First-principles data

thermal ALD Ir on Ir(111), pulse sequence Ir(CH2CHCH2)3 → O3 → H2 (doses: 10 Pa for 2 s then 100 Pa for 10 s then 100 Pa for 10 s, with 5 s purges) was studied in a mean-field microkinetic model on rev-vdW-DF2 (worse than guessing on published processes) (remark: this model missed its lab check; the precursor already loosens a ligand as it lands; the model has no sink for the precursor's carbon, so any that stays limits growth; no growth of Ir; that may be false, as this functional puts deposition too far uphill), where its net Ir growth per cycle (100 °C) equals 0.14 atoms/nm².